silicon nitride wet-etch step in which two HF molecules cleave the Si-N bond of the model cluster Si(NH2)2(OH)-NHSiH3 in water, 3 further explicit waters, etchant at 1 mol/L, its parts already together, an alternative to the lowest path found, associative path; LC-ωPBE-D3(BJ)/SMD//B3LYP-D4 (remark: this method missed its lab check; ωB97M-V's Si-N barriers are far below those from measured etch rates); overall free-energy barrier ΔG‡ (25 °C, largest climb from the reactants or any earlier minimum): 58.1 kJ mol⁻¹
aqueous reaction between the HF2⁻ anion and Si(CH2SiH3)2(OH)-CH2SiH3 (a cluster analogue of SiC or SiCO) that breaks the Si–C linkage, 3 further explicit waters, etchant at 1 mol/L, associative path; ωB97M-V/SMD//B3LYP-D4 (remark: this method missed its lab check); overall free-energy barrier ΔG‡ (25 °C, largest climb from the reactants or any earlier minimum): 154.8 kJ mol⁻¹; base-10 logarithm of the per-bond Eyring rate in s⁻¹ at 25 °C and an etchant concentration of 1 mol L⁻¹: -14.3; per-bond log_10(k_TST/L mol⁻¹ s⁻¹) at 25 °C in the dilute limit: -14.3
Ge–H bond rupture in aqueous medium with F⁻ as the etching species (SiGe represented by the cluster GeH2(SiH3)–H), 3 further explicit waters, etchant at 1 mol/L, direct path with no adduct; r2SCAN-D4/SMD//B3LYP-D4 (remark: this method missed its lab check; ωB97M-V's barriers for Ge and SiGe are far above those from measured etch rates); overall free-energy barrier ΔG‡ (25 °C, largest climb from the reactants or any earlier minimum): 162.6 kJ mol⁻¹; base-10 logarithm of the per-bond Eyring rate in s⁻¹ at 25 °C and an etchant concentration of 1 mol L⁻¹: -15.7
oxidation of the Si-Si bond in the silicon cluster model Si(SiH3)F2-SiH3 by H2O2 in aqueous solution, 3 further explicit waters, etchant at 1 mol/L, multistep oxidation; DLPNO-CCSD(T)/CBS//B3LYP-D4 plus ωB97M-V/SMD solvation (remark: this method missed its lab check); overall free-energy barrier ΔG‡ (25 °C, largest climb from the reactants or any earlier minimum): 70.3 kJ mol⁻¹; base-10 logarithm of the per-bond Eyring rate in s⁻¹ at 25 °C and an etchant concentration of 1 mol L⁻¹: 0.5
aqueous-phase scission of the aluminum–oxygen bond in Al(OH)2(H2O)-OAl(OH)2(H2O) (a molecular model for Al2O3) by the OH⁻ ion, 3 further explicit waters, etchant at 1 mol/L, hydrolysis; ωB97M-V/C-PCM//B3LYP-D4 (remark: this method missed its lab check; the metal has fewer neighbors than in many solids, so may react far more easily than its film; the metal may hold too few waters; ωB97M-V's barriers on metals are below measured ones; forms with a further bridge, which can be much lower, were left out); overall free-energy barrier ΔG‡ (25 °C, largest climb from the reactants or any earlier minimum): 26.9 kJ mol⁻¹; base-10 logarithm of the per-bond Eyring rate in s⁻¹ at 25 °C and an etchant concentration of 1 mol L⁻¹: 8.1
attack of HF(aq) that breaks the Si–N bond of Si(NHSiH3)3-NH2 (a cluster representing silicon nitride), 3 further explicit waters, etchant at 1 mol/L, associative path; ωB97M-V/SMD//B3LYP-D4 (remark: this method missed its lab check; ωB97M-V's Si-N barriers are far below those from measured etch rates); overall free-energy barrier ΔG‡ (25 °C, largest climb from the reactants or any earlier minimum): 21.1 kJ mol⁻¹; base-10 logarithm of the per-bond Eyring rate in s⁻¹ at 25 °C and an etchant concentration of 1 mol L⁻¹: 9.1
aqueous cleavage of the Si-H bond of Si(SiH3)(PH2)(OH)-H (a cluster model of silicon with phosphorus) by HF, 3 further explicit waters, etchant at 1 mol/L, associative path; LC-ωPBE-D3(BJ)/SMD//B3LYP-D4 (remark: this method missed its lab check); overall free-energy barrier ΔG‡ (25 °C, largest climb from the reactants or any earlier minimum): 68.3 kJ mol⁻¹; base-10 logarithm of the per-bond Eyring rate in s⁻¹ at 25 °C and an etchant concentration of 1 mol L⁻¹: 0.8
Si–O bond scission in Si(OH)2F-OSiH3, a molecular model of SiO2, via acidic hydrolysis with H3O⁺ in water, 2 further explicit waters, etchant at 1 mol/L, an alternative to the lowest path found, associative path; PBE0-D3(BJ)/SMD//B3LYP-D4 (remark: this method missed its lab check; the vibrations don't confirm a saddle; probably too high, as the hydronium must stay beside the bond); overall free-energy barrier ΔG‡ (25 °C, largest climb from the reactants or any earlier minimum): 81.8 kJ mol⁻¹
the aqueous cleavage of the Si-N bond of Si(CH3)(OH)2-NHSiH3 (a cluster model of SiCN) by OH⁻, 3 further explicit waters, etchant at 1 mol/L, an alternative to the lowest path found, associative path; r2SCAN-D4/SMD//B3LYP-D4 (remark: this method missed its lab check; ωB97M-V's Si-N barriers are far below those from measured etch rates); overall free-energy barrier ΔG‡ (25 °C, largest climb from the reactants or any earlier minimum): 59.4 kJ mol⁻¹
the aqueous cleavage of the Si-N bond of Si(NH2)2(OH)-NHSiH3 (a cluster model of silicon nitride) by F⁻ with NH4⁺, 3 further explicit waters, etchant at 1 mol/L, its parts already together, associative path; LC-ωPBE-D3(BJ)/SMD//B3LYP-D4 (remark: this method missed its lab check; probably overstates the barrier, as another protonated group would leave first; ωB97M-V's Si-N barriers are far below those from measured etch rates); overall free-energy barrier ΔG‡ (25 °C, largest climb from the reactants or any earlier minimum): 49.2 kJ mol⁻¹; log10 of the per-bond transition state theory rate in s⁻¹ at 25 °C with 1 M preformed etchant complex: 4.2
the aqueous cleavage of the Si-Si bond of SiHF2-SiH3 (a cluster model of silicon) by F⁻, 3 further explicit waters, etchant at 1 mol/L, associative path; ωB97M-V/SMD//B3LYP-D4 (remark: this method missed its lab check); overall free-energy barrier ΔG‡ (25 °C, largest climb from the reactants or any earlier minimum): 65.7 kJ mol⁻¹; base-10 logarithm of the per-bond Eyring rate in s⁻¹ at 25 °C and an etchant concentration of 1 mol L⁻¹: 1.3; per-bond log_10(k_TST/L mol⁻¹ s⁻¹) at 25 °C in the dilute limit: 3.8
the aqueous cleavage of the Si-C bond of Si(CH2SiH3)2F-CH2SiH3 (a cluster model of SiC or SiCO) by OH⁻, 3 further explicit waters, etchant at 1 mol/L, associative path; ωB97M-V/SMD//B3LYP-D4 (remark: this method missed its lab check); overall free-energy barrier ΔG‡ (25 °C, largest climb from the reactants or any earlier minimum): 102.5 kJ mol⁻¹; base-10 logarithm of the per-bond Eyring rate in s⁻¹ at 25 °C and an etchant concentration of 1 mol L⁻¹: -5.2; per-bond log_10(k_TST/L mol⁻¹ s⁻¹) at 25 °C in the dilute limit: -5.2
the aqueous cleavage of the Si-Ge bond of Si(GeH3)(OH)2-GeH3 (a cluster model of SiGe) by HF2⁻, 3 further explicit waters, etchant at 1 mol/L, associative path; ωB97M-V/C-PCM//B3LYP-D4 (remark: this method missed its lab check; ωB97M-V's barriers for Ge and SiGe are far above those from measured etch rates); overall free-energy barrier ΔG‡ (25 °C, largest climb from the reactants or any earlier minimum): 50.4 kJ mol⁻¹; base-10 logarithm of the per-bond Eyring rate in s⁻¹ at 25 °C and an etchant concentration of 1 mol L⁻¹: 4.0
the aqueous oxidation of the Si-Sn bond of SiF3-SnH3 (a cluster model of SiGeSn) by peracetic acid, 3 further explicit waters, etchant at 1 mol/L, multistep oxidation; ωB97M-V/SMD//B3LYP-D4 (remark: this method missed its lab check); overall free-energy barrier ΔG‡ (25 °C, largest climb from the reactants or any earlier minimum): 41.0 kJ mol⁻¹; base-10 logarithm of the per-bond Eyring rate in s⁻¹ at 25 °C and an etchant concentration of 1 mol L⁻¹: 5.6; per-bond log_10(k_TST/L mol⁻¹ s⁻¹) at 25 °C in the dilute limit: 5.6
HF-aided breaking of the Si-Si bond by H2O under aqueous conditions in silicon modeled as the cluster Si(SiH3)(OH)2-SiH3, 3 further explicit waters, etchant at 1 mol/L, direct path with no adduct; LC-ωPBE-D3(BJ)/SMD//B3LYP-D4 (remark: this method missed its lab check); overall free-energy barrier ΔG‡ (25 °C, largest climb from the reactants or any earlier minimum): 113.3 kJ mol⁻¹; base-10 logarithm of the per-bond Eyring rate in s⁻¹ at 25 °C and an etchant concentration of 1 mol L⁻¹: -7.1
In–P bond scission in InCl2(H2O)-PH2, a molecular model of InP, via acidic hydrolysis with H3O⁺ in water, 3 further explicit waters, etchant at 1 mol/L, hydrolysis; ωB97M-V/C-PCM//B3LYP-D4 (remark: this method missed its lab check; the metal has fewer neighbors than in many solids, so may react far more easily than its film; the metal may hold too few waters; ωB97M-V's barriers on metals are below measured ones); overall free-energy barrier ΔG‡ (25 °C, largest climb from the reactants or any earlier minimum): 77.9 kJ mol⁻¹; base-10 logarithm of the per-bond Eyring rate in s⁻¹ at 25 °C and an etchant concentration of 1 mol L⁻¹: -0.9
the aqueous cleavage of the Ge-O bond of GeH(GeH3)2-OH (a cluster model of germanium) by HF with H3O⁺, 3 further explicit waters, etchant at 1 mol/L, its parts already together, associative path; LC-ωPBE-D3(BJ)/SMD//B3LYP-D4 (remark: this method missed its lab check; rough, as its top isn't a saddle); overall free-energy barrier ΔG‡ (25 °C, largest climb from the reactants or any earlier minimum): 13.6 kJ mol⁻¹; log10 of the per-bond transition state theory rate in s⁻¹ at 25 °C with 1 M preformed etchant complex: 10.4
aqueous-phase scission of the Si-O linkage by HCl in the Si(OSiH3)2(CH3)-OSiH3 cluster representing a low-κ SiCOH dielectric, 3 further explicit waters, etchant at 1 mol/L, its parts already together, an alternative to the lowest path found, associative path; LC-ωPBE-D3(BJ)/SMD//B3LYP-D4 (remark: this method missed its lab check); overall free-energy barrier ΔG‡ (25 °C, largest climb from the reactants or any earlier minimum): 92.2 kJ mol⁻¹
the aqueous cleavage of the Si-Cl bond of Si(SiH3)3-Cl (a cluster model of silicon after a halogen's etch) by water (helped by HF), 3 further explicit waters, etchant at 1 mol/L, associative path; PBE0-D3(BJ)/SMD//B3LYP-D4 (remark: this method missed its lab check; the vibrations don't confirm a saddle); overall free-energy barrier ΔG‡ (25 °C, largest climb from the reactants or any earlier minimum): 41.1 kJ mol⁻¹; base-10 logarithm of the per-bond Eyring rate in s⁻¹ at 25 °C and an etchant concentration of 1 mol L⁻¹: 5.6
aqueous oxidation of the Si-H bond of Si(OSiH3)(SiH3)(OH)-H (a cluster model of silicon with oxygen) by H2O2, 3 further explicit waters, etchant at 1 mol/L, an alternative to the lowest path found, multistep oxidation; DLPNO-CCSD(T)/CBS//B3LYP-D4 plus ωB97M-V/SMD solvation (remark: this method missed its lab check); overall free-energy barrier ΔG‡ (25 °C, largest climb from the reactants or any earlier minimum): 123.8 kJ mol⁻¹
aqueous oxidation of the Si-P bond of SiH2(OH)-PH2 (a cluster model of phosphorus-doped silicon) by H2O2, 3 further explicit waters, etchant at 1 mol/L, an alternative to the lowest path found, multistep oxidation; r2SCAN-D4/SMD//B3LYP-D4 (remark: this method missed its lab check); overall free-energy barrier ΔG‡ (25 °C, largest climb from the reactants or any earlier minimum): 64.9 kJ mol⁻¹
the aqueous cleavage of the Si-N bond of Si(OH)2F-NHSiH3 (a cluster model of silicon nitride) by HF, 3 further explicit waters, etchant at 1 mol/L, associative path; ωB97M-V/C-PCM//B3LYP-D4 (remark: this method missed its lab check; ωB97M-V's Si-N barriers are far below those from measured etch rates); overall free-energy barrier ΔG‡ (25 °C, largest climb from the reactants or any earlier minimum): 51.8 kJ mol⁻¹; base-10 logarithm of the per-bond Eyring rate in s⁻¹ at 25 °C and an etchant concentration of 1 mol L⁻¹: 3.7
aqueous-phase scission of the germanium–silicon bond in GeH2(OH)-SiH3 (a molecular model for SiGe) by the HF2⁻ ion, 3 further explicit waters, etchant at 1 mol/L, an alternative to the lowest path found, associative path; LC-ωPBE-D3(BJ)/SMD//B3LYP-D4 (remark: this method missed its lab check; ωB97M-V's barriers for Ge and SiGe are far above those from measured etch rates); overall free-energy barrier ΔG‡ (25 °C, largest climb from the reactants or any earlier minimum): 162.2 kJ mol⁻¹
the aqueous cleavage of the Ge-Si bond of Ge(SiH3)(OH)2-SiH3 (a cluster model of SiGe) by HF2⁻, 1 further explicit water, etchant at 1 mol/L, associative path; PBE0-D3(BJ)/SMD//B3LYP-D4 (remark: this method missed its lab check; rough, as its top isn't a saddle; with so few waters the separated reactants lie too high, so the etchant seems too reactive; ωB97M-V's barriers for Ge and SiGe are far above those from measured etch rates); overall free-energy barrier ΔG‡ (25 °C, largest climb from the reactants or any earlier minimum): 131.9 kJ mol⁻¹; base-10 logarithm of the per-bond Eyring rate in s⁻¹ at 25 °C and an etchant concentration of 1 mol L⁻¹: -10.3